When Ag4Ni3Sb2O10 in C2/m is calculated with r2SCAN+U, the mean Ag Bader volume is 21.0 Å³, the mean Ni Bader volume is 8.9 Å³, the mean Sb Bader volume is 9.1 Å³ and the mean O Bader volume is 12.5 Å³.
We ran r2SCAN+rVV10 on Ta2O3(SeO4)2 in R-3m and found that its mean Ta Bader volume is 9.0 Å³, its mean Se Bader volume is 7.7 Å³ and its mean O Bader volume is 15.9 Å³.
When Ca2Ag2In3 in C2/m is calculated with r²SCAN, the mean Ca Bader volume is 15.7 Å³, the mean Ag Bader volume is 26.9 Å³ and the mean In Bader volume is 29.1 Å³.
We ran r2SCAN+rVV10 on ZnInSbF6 in P3 and found that its mean Zn Bader volume is 9.1 Å³, its mean In Bader volume is 27.0 Å³, its mean Sb Bader volume is 18.5 Å³ and its mean F Bader volume is 15.0 Å³.
We ran r²SCAN on K3Ir(CN)6 in Pbcn and found that its mean K Bader volume is 21.9 Å³, its mean Ir Bader volume is 14.5 Å³, its mean C Bader volume is 11.5 Å³ and its mean N Bader volume is 24.7 Å³.
We ran r²SCAN on Ba2CuGeSi2 in Fmmm and found that its mean Ba Bader volume is 27.8 Å³, its mean Cu Bader volume is 20.3 Å³, its mean Ge Bader volume is 27.7 Å³ and its mean Si Bader volume is 25.4 Å³.
We ran r²SCAN on Cu2AgZn2Ga2 in C2/m and found that its mean Cu Bader volume is 13.0 Å³, its mean Ag Bader volume is 18.1 Å³, its mean Zn Bader volume is 13.0 Å³ and its mean Ga Bader volume is 15.3 Å³.
When Sc5HfAs6 in C2/m is calculated with r²SCAN, the mean Sc Bader volume is 11.0 Å³, the mean Hf Bader volume is 14.1 Å³ and the mean As Bader volume is 29.1 Å³.
We ran r²SCAN on Mg2Pt2Ga in C2/c and found that its mean Mg Bader volume is 6.2 Å³, its mean Pt Bader volume is 29.1 Å³ and its mean Ga Bader volume is 17.0 Å³.
We ran r2SCAN+rVV10 on CuMo6Te6 in C2 and found that its mean Cu Bader volume is 14.8 Å³, its mean Mo Bader volume is 15.2 Å³ and its mean Te Bader volume is 35.7 Å³.
We ran r2SCAN+rVV10 on C11H19Cl2NO3RuS2 in P-1 and found that its mean Cl Bader volume is 31.2 Å³.
We ran r2SCAN+rVV10 on C8H7CdFO6 in P-1 and found that its mean Cd Bader volume is 14.8 Å³, its mean H Bader volume is 3.5 Å³, its mean C Bader volume is 8.6 Å³, its mean O Bader volume is 16.3 Å³ and its mean F Bader volume is 16.2 Å³.
When La3Al4 in Cmcm is calculated with r²SCAN, the mean La Bader volume is 26.9 Å³ and the mean Al Bader volume is 26.6 Å³.
When Ra2PaAmO6 in Fm-3m is calculated with r²SCAN, the mean Ra Bader volume is 28.4 Å³, the mean Pa Bader volume is 15.2 Å³, the mean Am Bader volume is 17.1 Å³ and the mean O Bader volume is 15.5 Å³.
We ran r²SCAN on VCr3Ga2C2 in P3m1 and found that its mean V Bader volume is 9.4 Å³, its mean Cr Bader volume is 9.7 Å³, its mean Ga Bader volume is 16.7 Å³ and its mean C Bader volume is 9.9 Å³.
When Er2Al3Ge4 in Cmce is calculated with r²SCAN, the mean Er Bader volume is 16.4 Å³, the mean Al Bader volume is 9.1 Å³ and the mean Ge Bader volume is 27.4 Å³.
When Ba3Rh2Al3 in Pnma is calculated with r²SCAN, the mean Ba Bader volume is 28.6 Å³, the mean Rh Bader volume is 34.5 Å³ and the mean Al Bader volume is 19.4 Å³.
We ran r²SCAN on Sc3NS2 in P-3m1 and found that its mean Sc Bader volume is 10.1 Å³, its mean N Bader volume is 15.9 Å³ and its mean S Bader volume is 23.1 Å³.
We ran r²SCAN on Mn2Rh5AlB2 in P4/mbm and found that its mean Mn Bader volume is 10.8 Å³, its mean Rh Bader volume is 16.8 Å³, its mean Al Bader volume is 5.4 Å³ and its mean B Bader volume is 6.7 Å³.
When Mn3(P2O7)2 in P-1 is calculated with r2SCAN+U, the mean Mn Bader volume is 10.4 Å³, the mean P Bader volume is 2.8 Å³ and the mean O Bader volume is 15.8 Å³.
We ran r2SCAN+U on Na5Ni2(CO3)2(PO4)2 in Pm and found that its mean Na Bader volume is 8.3 Å³, its mean Ni Bader volume is 8.8 Å³, its mean C Bader volume is 3.4 Å³, its mean P Bader volume is 2.8 Å³ and its mean O Bader volume is 15.5 Å³.
When CoZnSn in Pnma is calculated with r²SCAN, the mean Co Bader volume is 13.4 Å³, the mean Zn Bader volume is 14.9 Å³ and the mean Sn Bader volume is 21.9 Å³.
When V3O5F in Amm2 is calculated with r2SCAN+U, the mean V Bader volume is 7.3 Å³, the mean O Bader volume is 11.8 Å³ and the mean F Bader volume is 11.2 Å³.
When Pt9ZnSn2 in P4/mmm is calculated with r²SCAN, the mean Pt Bader volume is 17.0 Å³, the mean Zn Bader volume is 9.9 Å³ and the mean Sn Bader volume is 13.4 Å³.
We ran r²SCAN on MgZnZrO4 in Imma and found that its mean Mg Bader volume is 4.6 Å³, its mean Zn Bader volume is 11.2 Å³, its mean Zr Bader volume is 9.8 Å³ and its mean O Bader volume is 14.1 Å³.
When Ba2UNpS6 in P2_1/c is calculated with r2SCAN+rVV10, the mean Ba Bader volume is 27.4 Å³, the mean U Bader volume is 18.4 Å³, the mean Np Bader volume is 20.1 Å³ and the mean S Bader volume is 30.9 Å³.
When CoRhGe2 in Pmc2_1 is calculated with r²SCAN, the mean Co Bader volume is 11.9 Å³, the mean Rh Bader volume is 16.2 Å³ and the mean Ge Bader volume is 14.0 Å³.
We ran r²SCAN on ScCoPtAl in F-43m and found that its mean Sc Bader volume is 9.4 Å³, its mean Co Bader volume is 15.8 Å³, its mean Pt Bader volume is 26.8 Å³ and its mean Al Bader volume is 7.6 Å³.
When CsPuSeF2 in Cmcm is calculated with r2SCAN+rVV10, the mean Cs Bader volume is 35.2 Å³, the mean Pu Bader volume is 20.6 Å³, the mean Se Bader volume is 36.9 Å³ and the mean F Bader volume is 16.8 Å³.
When CsCuRuF6 in C2/c is calculated with r²SCAN, the mean Cs Bader volume is 37.9 Å³, the mean Cu Bader volume is 8.9 Å³, the mean Ru Bader volume is 12.2 Å³ and the mean F Bader volume is 14.1 Å³.
We ran r²SCAN on Co2PtSn4 in R-3m and found that its mean Co Bader volume is 14.2 Å³, its mean Pt Bader volume is 22.9 Å³ and its mean Sn Bader volume is 20.2 Å³.
When Ni5P6TeO24 in R3 is calculated with r2SCAN+U, the mean Ni Bader volume is 8.9 Å³, the mean P Bader volume is 2.9 Å³, the mean Te Bader volume is 8.5 Å³ and the mean O Bader volume is 14.7 Å³.